Computed values

crystal; case; method; remark; ¹¹⁵In NMR quadrupolar coupling parameter C_Q [MHz]; asymmetry parameter η of the electric field gradient tensor
amorphous InGaZnO4 with a low mass density of 4.75 g cm⁻³; "In atom (bonded to 6 O; to 5 O without the defect; 3.37 Å from the defect) at interstitial H (charge -1; as a hydroxyl; nearest metals Ga at 2.4 Å, Ga at 2.5 Å, Zn at 2.5 Å, Zn at 3.2 Å and In at 3.4 Å)"; DFT-r2SCAN; "such values missed their lab check, which had only other elements; a learned potential made the glass; metals trap two of the electrons, and in HSE06 such forms are almost never as stable as charge +1; includes a lasting rearrangement of the glass"; 272; 0.69